Compound & Symmetry & System & Functional & ²⁷Al C$_{Q}$ [MHz] & Atomic spin population (Voronoi partitioning) [electrons] \\
\hline
wurtzite AlN & P63mc & Hf on Al's site next to Mg on Al's site, charge -1, spin 1/2, about Cs symmetry, nucleus: Al with 4 N at 1.87 to 1.91 Å, 3.25 Å from the atom with the most spin & DD-PBE0 on HSE06 geometries & 3.30 & 0.011 \\